Calculated properties

* Lu2GaSi2 [P4/mbm], H_i: r²SCAN single-atom hydrogen binding energy in the host -0.46 eV, partial atomic volume of a single added H atom 2.6 Å3, H-induced change in net cell magnetic moment (one atom added) 0.00 Bohr magnetons
* Na3Bi2O6 [P2/c]: r2SCANh theoretical band gap E_g 1.13 eV
* quartz-type boron arsenate (10-12) surface: r²SCAN (remark: with the NH3 split) adsorption energy for NH3 bound to a cationic metal or metalloid centre -2.23 eV
* Co3NiAlSi3 (011) surface [Pm]: r²SCAN ΔE_ads of undissociated CH4 at the r²SCAN level -0.07 eV
* FeCrTeO6 [P4_2nm]: r2SCAN+U G-modulus 108 GPa, E 277 GPa
* ZrTa2Ga2C2 [P6_3/mmc]: r²SCAN K_0 173 GPa
* SrPt3O6 [Cmmm]: r2SCANh cell volume per atom 12.2 Å3/atom
* KPtSi [P6_3/mmc]: r²SCAN total magnetic moment per atom 0.00 μB/atom